Calculated properties

TiTaAgAl (Pmmm) by r2SCAN -> volume 16.6 Å³ per atom
Lu5In (P4/mmm) by SevenNet-0 (machine-learned potential) -> bulk modulus 55 GPa
CrMnAl (I4mm) by MACE-MPA-0 (machine-learned potential) -> formation energy -0.24 eV per atom
SnGe (Pmma) by WC -> density of states within about 0.2 eV of the Fermi level 0.103 states/eV per atom